First-principles data

DFT (PBE) predicts that NiCrO4 (nickel chromate) in Cmcm (-1% [100] uniaxial strain) has a calculated E_g of 0.47 eV.
DFT-LDA predicts that V2RuCoSi2 in R-3m (remark: doubtful: it includes the strain energy of another functional's geometry) has an E_f of -0.14 eV/atom.
DFT-LDA gives In4PAsSb2 in I-4 (+0.75% (001) biaxial strain) a strain energy per atom of 0.715 meV atom⁻¹ and a ⟨σ_∥⟩ (tension positive) of 0.525 GPa.
DFT-LDA gives MoB4 (molybdenum tetraboride) in Immm a mean density of states in a window of roughly ±0.2 eV centred on E_F of 0.082 states/eV per atom.